{"formula": "adsorbed Si2Cl6 on NiSi(111) (mixed Ni/Si termination, Ni precoverage 7.8 nm⁻²)", "case": "1.16 nm² surface supercell", "xc": "rev-vdW-DF2", "remark": "this method missed its lab check on clean surfaces; an adsorbed state may be short-lived; it binds differently on the clean surface", "weakening of adsorption relative to the clean surface (positive if weaker) [eV]": -0.58}
{"formula": "HCOOH adsorbed on the (0001) face of ruthenium already covered with 1.3 cyclopentadienyl ligands per square nanometer", "case": "1.59 nm² surface supercell", "xc": "r²SCAN+rVV10//rev-vdW-DF2", "remark": "the same calculation in rev-vdW-DF2 missed its lab check on clean surfaces; the clean surface's cell may differ in width", "weakening of adsorption relative to the clean surface (positive if weaker) [eV]": 0.01}
{"formula": "Ir(EtCp)(chd) adsorbed on Ir(111) precovered with 5.6 NH per nm²", "case": "1.61 nm² cell, chd: 1,3-cyclohexadiene", "xc": "optB88-vdW//rev-vdW-DF2", "remark": "the same calculation in rev-vdW-DF2 missed its lab check on clean surfaces; the layer rearranges into a lower form than its reference; the search may have missed a lower arrangement of the layer; it binds differently on the clean surface", "weakening of adsorption relative to the clean surface (positive if weaker) [eV]": 0.38}
{"formula": "NH2NH adsorbed on the (211) surface of rhodium precovered with 1.7 hfac per nm²", "case": "1.78 nm² cell, hfac: hexafluoroacetylacetonate", "xc": "RPBE//rev-vdW-DF2", "remark": "the same calculation in rev-vdW-DF2 missed its lab check on clean surfaces; the layer rearranges into a higher form than its reference, and a lower one may exist; the layer has a lower arrangement that the search missed; the search may have missed a lower arrangement of the layer; the clean surface's cell may differ in width", "weakening of adsorption relative to the clean surface (positive if weaker) [eV]": 0.33}
{"formula": "MoBr4 on Si-terminated tetragonal MoSi2(112) in the presence of preadsorbed iodine (5.6 × 10¹⁴ atoms/cm²)", "case": "1.24 nm² surface supercell", "xc": "optB88-vdW//rev-vdW-DF2", "remark": "the same calculation in rev-vdW-DF2 missed its lab check on clean surfaces; the surface itself rearranges; the layer rearranges into a higher form than its reference, and a lower one may exist; it may split as it lands; the search may have missed a lower arrangement of the layer", "weakening of adsorption relative to the clean surface (positive if weaker) [eV]": 2.82}
{"formula": "Ti(CH3CH(CH3)O)4 adsorbed on Si-terminated C54-TiSi2(111) precovered with 7.7 CH3 per nm²", "case": "1.82 nm² surface supercell", "xc": "rev-vdW-DF2", "remark": "this method missed its lab check on clean surfaces; the surface itself rearranges; an adsorbed state may be short-lived; the clean surface was searched harder than the layer; it binds differently on the clean surface", "weakening of adsorption relative to the clean surface (positive if weaker) [eV]": 1.11}
{"formula": "SiH3CH3 adsorbed on Si-terminated PtSi(011) (b < a < c) precovered with 7.6 F nm⁻²", "case": "1.58 nm² surface supercell", "xc": "optB88-vdW//rev-vdW-DF2", "remark": "the same calculation in rev-vdW-DF2 missed its lab check on clean surfaces; the surface itself rearranges; the layer rearranges into a lower form than its reference; it may split as it lands; the layer has a lower arrangement that the search missed; may include a further rebuilding of the surface; it binds differently on the clean surface", "weakening of adsorption relative to the clean surface (positive if weaker) [eV]": -0.18}
{"formula": "MoO2Cl2 adsorbed on the Si-terminated Mo3Si(110) surface pre-covered by 5.9 I nm⁻²", "case": "1.35 nm² surface supercell", "xc": "rev-vdW-DF2", "remark": "this method missed its lab check on clean surfaces; it may split as it lands; it binds differently on the clean surface", "weakening of adsorption relative to the clean surface (positive if weaker) [eV]": 2.31}